A Zn substitutional on Si in sinoite (disilicon dinitride oxide) (most favourable atomic arrangement for each defect charge) was studied in DD-r2SCAN (remark: not checked against measurements), where its lowest principal value of the elastic dipole (positive if it expands the crystal) (charge -2, Fermi level at the valence band top) equals 9.2 eV, its middle principal value of the elastic dipole (positive if it expands the crystal) (charge -2, Fermi level at the valence band top) equals 14.1 eV and its highest principal value of the elastic dipole (positive if it expands the crystal) (charge -2, Fermi level at the valence band top) equals 18.6 eV.
Within r²SCAN, a Pb substitutional on Si in beta-trisilicon tetranitride (most favourable atomic arrangement for each defect charge) (remark: not checked against measurements) is found to have a lowest principal value of the elastic dipole (positive if it expands the crystal) (charge 0) of 20.6 eV, a middle principal value of the elastic dipole (positive if it expands the crystal) (charge 0) of 25.1 eV and a highest principal value of the elastic dipole (positive if it expands the crystal) (charge 0) of 25.7 eV.
The complex formed by a W substitutional on Hf and a vacant Zr site in ordered Hf0.5Zr0.5O2 (Pc, no. 7) (chemically ordered alloy, most stable configuration at every charge state) was studied in DD-r2SCAN (remark: the supercell may bias an open shell's anisotropy; not checked against measurements), where its lowest principal value of the elastic dipole (positive if it expands the crystal) (charge -4, Fermi level at the valence band top) equals 0.9 eV, its middle principal value of the elastic dipole (positive if it expands the crystal) (charge -4, Fermi level at the valence band top) equals 15.9 eV and its highest principal value of the elastic dipole (positive if it expands the crystal) (charge -4, Fermi level at the valence band top) equals 17.9 eV.
Within RPBE, the complex formed by a substitutional Ga atom and a single vacancy in molybdenum (Mo) (in the energetically most favorable arrangement on its migration route) (remark: the same calculation in PBEsol missed its lab check) is found to have a lowest principal value of the elastic dipole (positive if it expands the crystal) of -11.3 eV, a middle principal value of the elastic dipole (positive if it expands the crystal) of -9.5 eV and a highest principal value of the elastic dipole (positive if it expands the crystal) of -9.5 eV.
Within r²SCAN, the complex formed by a substitutional Sn atom and a single vacancy in α-titanium (in the energetically most favorable arrangement on its migration route) (remark: a rival form or path lies close; the same calculation in PBEsol missed its lab check) is found to have a lowest principal value of the elastic dipole (positive if it expands the crystal) of -3.4 eV, a middle principal value of the elastic dipole (positive if it expands the crystal) of -1.8 eV and a highest principal value of the elastic dipole (positive if it expands the crystal) of -1.5 eV.
Within HSE06, the complex formed by an As substitutional on Si and a vacant C site in 4H-carborundum (most favourable atomic arrangement for each defect charge) (remark: not checked against measurements) is found to have a lowest principal value of the elastic dipole (positive if it expands the crystal) (charge +1, Fermi level at the valence band top) of -5.0 eV, a middle principal value of the elastic dipole (positive if it expands the crystal) (charge +1, Fermi level at the valence band top) of -5.0 eV and a highest principal value of the elastic dipole (positive if it expands the crystal) (charge +1, Fermi level at the valence band top) of 14.7 eV.
Zr on Al's site next to a vacancy of Al in wurtzite AlN (P63mc) (in its lowest form at each charge) was studied in HSE06 (remark: not checked against measurements), where its lowest principal value of the elastic dipole (positive if it expands the crystal) (charge -2, Fermi level at the valence band top) equals -11.0 eV, its middle principal value of the elastic dipole (positive if it expands the crystal) (charge -2, Fermi level at the valence band top) equals 28.1 eV and its highest principal value of the elastic dipole (positive if it expands the crystal) (charge -2, Fermi level at the valence band top) equals 31.0 eV.
F on O's site next to Ti on Hf's site in HfO2 (Pca21) (in its lowest form at each charge) was studied in DD-r2SCAN (remark: not checked against measurements), where its lowest principal value of the elastic dipole (positive if it expands the crystal) (charge +1, Fermi level at the valence band top) equals -11.4 eV, its middle principal value of the elastic dipole (positive if it expands the crystal) (charge +1, Fermi level at the valence band top) equals -5.3 eV and its highest principal value of the elastic dipole (positive if it expands the crystal) (charge +1, Fermi level at the valence band top) equals -1.7 eV.
A Nb substitutional on Mo in C11b moly disilicide was studied in RPBE (remark: not checked against measurements), where its lowest principal value of the elastic dipole (positive if it expands the crystal) equals 2.7 eV, its middle principal value of the elastic dipole (positive if it expands the crystal) equals 2.7 eV and its highest principal value of the elastic dipole (positive if it expands the crystal) equals 7.4 eV.
Sn on Zr's site in monoclinic ZrO2 (P21/c) (in its lowest form at each charge) was studied in HSEsol (remark: the supercell may bias an open shell's anisotropy; not checked against measurements), where its lowest principal value of the elastic dipole (positive if it expands the crystal) (charge +1, Fermi level at the valence band top) equals -2.3 eV, its middle principal value of the elastic dipole (positive if it expands the crystal) (charge +1, Fermi level at the valence band top) equals 0.6 eV and its highest principal value of the elastic dipole (positive if it expands the crystal) (charge +1, Fermi level at the valence band top) equals 2.3 eV.
Within r²SCAN, B on Ga's site next to Li on Ga's site in wurtzite GaN (P63mc) (in its lowest form at each charge) (remark: not checked against measurements) is found to have a lowest principal value of the elastic dipole (positive if it expands the crystal) (charge -2, Fermi level at the valence band top) of -17.6 eV, a middle principal value of the elastic dipole (positive if it expands the crystal) (charge -2, Fermi level at the valence band top) of -13.5 eV and a highest principal value of the elastic dipole (positive if it expands the crystal) (charge -2, Fermi level at the valence band top) of -11.7 eV.
Within HSE06, F on O's site next to Mg on Al's site in α-Al2O3 (R-3c) (in its lowest form at each charge) (remark: the pair may not be bound; not checked against measurements) is found to have a lowest principal value of the elastic dipole (positive if it expands the crystal) (charge -2, Fermi level at the valence band top) of 4.7 eV, a middle principal value of the elastic dipole (positive if it expands the crystal) (charge -2, Fermi level at the valence band top) of 24.8 eV and a highest principal value of the elastic dipole (positive if it expands the crystal) (charge -2, Fermi level at the valence band top) of 27.5 eV.
Cr on Si's site in alpha-quartz SiO2 (P3221) (in its lowest form at each charge) was studied in r²SCAN (remark: the supercell may bias an open shell's anisotropy; not checked against measurements), where its lowest principal value of the elastic dipole (positive if it expands the crystal) (charge -1, Fermi level at the valence band top) equals 1.6 eV, its middle principal value of the elastic dipole (positive if it expands the crystal) (charge -1, Fermi level at the valence band top) equals 1.7 eV and its highest principal value of the elastic dipole (positive if it expands the crystal) (charge -1, Fermi level at the valence band top) equals 7.1 eV.
Cu on Ca's site next to a vacancy of Ca in CaF2 (Fm-3m) (in the lowest form on its migration path) was studied in HSE06 (remark: a rival form or path lies close; the supercell may bias an open shell's anisotropy; not checked against measurements), where its lowest principal value of the elastic dipole (positive if it expands the crystal) (charge -2, Fermi level at the valence band top) equals 4.7 eV, its middle principal value of the elastic dipole (positive if it expands the crystal) (charge -2, Fermi level at the valence band top) equals 5.2 eV and its highest principal value of the elastic dipole (positive if it expands the crystal) (charge -2, Fermi level at the valence band top) equals 12.2 eV.
Within DD-r2SCAN, Bi on Hf's site in HfSiO4 (I41/amd) (in its lowest form at each charge) (remark: not checked against measurements) is found to have a lowest principal value of the elastic dipole (positive if it expands the crystal) (charge -1, Fermi level at the valence band top) of 21.9 eV, a middle principal value of the elastic dipole (positive if it expands the crystal) (charge -1, Fermi level at the valence band top) of 21.9 eV and a highest principal value of the elastic dipole (positive if it expands the crystal) (charge -1, Fermi level at the valence band top) of 22.8 eV.
Within DD-r2SCAN, a Ca substitutional on Ga in β-gallium sesquioxide (C2/m, no. 12) (most favourable atomic arrangement for each defect charge) (remark: the supercell may bias an open shell's anisotropy; not checked against measurements) is found to have a lowest principal value of the elastic dipole (positive if it expands the crystal) (charge 0) of 13.2 eV, a middle principal value of the elastic dipole (positive if it expands the crystal) (charge 0) of 16.9 eV and a highest principal value of the elastic dipole (positive if it expands the crystal) (charge 0) of 19.3 eV.
A substitutional Ta atom in elemental silicon (Si) (most favourable atomic arrangement for each defect charge) was studied in DD-r2SCAN, where its lowest principal value of the elastic dipole (positive if it expands the crystal) (charge +1, Fermi level at the valence band top) equals -10.6 eV, its middle principal value of the elastic dipole (positive if it expands the crystal) (charge +1, Fermi level at the valence band top) equals 6.5 eV and its highest principal value of the elastic dipole (positive if it expands the crystal) (charge +1, Fermi level at the valence band top) equals 6.5 eV.
The In interstitial in anatase (titanium(IV) oxide) (in the energetically most favorable arrangement on its migration route) was studied in PBEsol (remark: not checked against measurements), where its lowest principal value of the elastic dipole (positive if it expands the crystal) (charge +3, Fermi level at the valence band top) equals 25.1 eV, its middle principal value of the elastic dipole (positive if it expands the crystal) (charge +3, Fermi level at the valence band top) equals 34.5 eV and its highest principal value of the elastic dipole (positive if it expands the crystal) (charge +3, Fermi level at the valence band top) equals 35.2 eV.
Within DD-r2SCAN, the complex formed by an O substitutional on N and a vacant N site in c-boron nitride (most favourable atomic arrangement for each defect charge) (remark: the pair may not be bound; not checked against measurements) is found to have a lowest principal value of the elastic dipole (positive if it expands the crystal) (charge +2, Fermi level at the valence band top) of -2.0 eV, a middle principal value of the elastic dipole (positive if it expands the crystal) (charge +2, Fermi level at the valence band top) of 0.6 eV and a highest principal value of the elastic dipole (positive if it expands the crystal) (charge +2, Fermi level at the valence band top) of 1.0 eV.
Within r²SCAN, the complex formed by a N substitutional on O and a vacant Y site in cubic yttrium sesquioxide (Ia-3, no. 206) (most favourable atomic arrangement for each defect charge) (remark: not checked against measurements) is found to have a lowest principal value of the elastic dipole (positive if it expands the crystal) (charge +2, Fermi level at the valence band top) of -0.6 eV, a middle principal value of the elastic dipole (positive if it expands the crystal) (charge +2, Fermi level at the valence band top) of 3.4 eV and a highest principal value of the elastic dipole (positive if it expands the crystal) (charge +2, Fermi level at the valence band top) of 6.2 eV.
A vacancy of La next to interstitial H in hexagonal La2O3 (P-3m1) (in its lowest form at each charge) was studied in DD-r2SCAN (remark: the pair may not be bound; not checked against measurements), where its lowest principal value of the elastic dipole (positive if it expands the crystal) (charge -4, Fermi level at the valence band top) equals 8.6 eV, its middle principal value of the elastic dipole (positive if it expands the crystal) (charge -4, Fermi level at the valence band top) equals 20.0 eV and its highest principal value of the elastic dipole (positive if it expands the crystal) (charge -4, Fermi level at the valence band top) equals 20.1 eV.
The complex formed by a substitutional Ti atom and a single vacancy in copper (Cu) (in the energetically most favorable arrangement on its migration route) was studied in r²SCAN (remark: a rival form or path lies close; the same calculation in PBEsol missed its lab check), where its lowest principal value of the elastic dipole (positive if it expands the crystal) equals -1.6 eV, its middle principal value of the elastic dipole (positive if it expands the crystal) equals 1.0 eV and its highest principal value of the elastic dipole (positive if it expands the crystal) equals 2.0 eV.
Within PBEsol, a Ti substitutional on Co in CaF2-type cobalt disilicide (remark: not checked against measurements) is found to have a lowest principal value of the elastic dipole (positive if it expands the crystal) of 0.5 eV, a middle principal value of the elastic dipole (positive if it expands the crystal) of 18.3 eV and a highest principal value of the elastic dipole (positive if it expands the crystal) of 18.3 eV.
Within HSE06, the complex formed by a Hf substitutional on In and the O self-interstitial in indium gallium zinc oxide (InGaZnO4) (P2/m, no. 10) (ordered cation arrangement, most stable geometry at each charge q) (remark: not checked against measurements) is found to have a lowest principal value of the elastic dipole (positive if it expands the crystal) (charge -1, Fermi level at the valence band top) of -1.3 eV, a middle principal value of the elastic dipole (positive if it expands the crystal) (charge -1, Fermi level at the valence band top) of 4.8 eV and a highest principal value of the elastic dipole (positive if it expands the crystal) (charge -1, Fermi level at the valence band top) of 11.5 eV.